- 3R-AgGaO₂: vdW-DF2 average electron effective mass 0.34 m_e
- orthorhombic KNb₂O₆Rb (space group Amm2, No. 38), 2 + 2 superlattice: DFT (PBEsol) average electron effective mass 0.51 m_e
- monoclinic Ba₂BiH₂Mg₂Sb (space group P2₁/m, No. 11), 2 + 2 superlattice: hybrid DFT (HSE06) (remark: doubtful) average electron effective mass 0.32 m_e
- rutile O₂Sn: SCAN+rVV10 average electron effective mass 0.21 m_e [experiment: electron mass = 0.3 m_e (density-of-states)]
- monoclinic Ca₆S₅ (space group C2/m, No. 12): DFT (PBEsol) (remark: doubtful: the gap is so narrow that the bands may be inverted) average electron effective mass 0.59 m_e
- GeSeS (space group Pc), 1 + 1 superlattice: rev-vdW-DF2 average electron effective mass 0.54 m_e
- chalcopyrite ZnSnAs2 (space group I-42d): DFT (r2SCAN) average electron effective mass 0.02 m_e
- tetragonal BaF₂PbSb₂Zn₂ (space group P4mm, No. 99), 1 + 1 superlattice: DFT (r2SCAN) (remark: doubtful: the gap is so narrow that the bands may be inverted) average electron effective mass 0.17 m_e
- rhombohedral HNbSe₂ (space group R3m, No. 160): SCAN+rVV10 average electron effective mass 0.60 m_e
- monoclinic CClLaN₂ (space group P2₁/m, No. 11): DFT (r2SCAN) (remark: doubtful) average electron effective mass 2.21 m_e
- monoclinic GaNb₂O₈Sc (space group P2, No. 3), 1 + 1 superlattice: DFT (LDA) average electron effective mass 1.70 m_e
- beta-cristobalite O₂Si (space group I4̄2d, No. 122): DFT (r2SCAN) average electron effective mass 0.55 m_e [experiment: O2Si (amorphous): electron mass = 0.5 m_e (film, tunnelling effective mass, thermally grown thin oxide, Fowler-Nordheim tunnelling)]